Calculated properties

At the r²SCAN+U level, perovskite NaCoF3 shows a heat capacity per unit mass at constant volume and 298 K of 0.788 kJ/(kg K).
According to r²SCAN+U, FeVO4·H2O in P-1 has a heat capacity per unit mass at constant volume and 298 K of 0.771 kJ/(kg K).
According to r2SCAN meta-GGA, Cr2VSe4 in C2/m has a heat capacity per unit mass at constant volume and 298 K of 0.346 kJ/(kg K).
According to r2SCAN meta-GGA, LaV3O9 in C2221 has a heat capacity per unit mass at constant volume and 298 K of 0.544 kJ/(kg K).
At the r²SCAN+U level, Ce2O3 in P-3m1 shows a heat capacity per unit mass at constant volume and 298 K of 0.328 kJ/(kg K).
According to r2SCAN meta-GGA, NaEr(PO4)F in C2/m has a heat capacity per unit mass at constant volume and 298 K of 0.476 kJ/(kg K).
According to r2SCAN meta-GGA, Ba2ZnGe2O7 in P-421m has a heat capacity per unit mass at constant volume and 298 K of 0.392 kJ/(kg K).
According to r2SCAN meta-GGA, CaPdSeO6 in P312 has a heat capacity per unit mass at constant volume and 298 K of 0.496 kJ/(kg K).